r2SCAN+D3(BJ) predicts that cubic La2ZnSi [Fm-3m] (on the lattice of La2AgSi) has a density of states within about 0.2 eV of the Fermi level of 0.596 states/eV per atom and a mean Fermi velocity of 4.179 10⁵ m/s.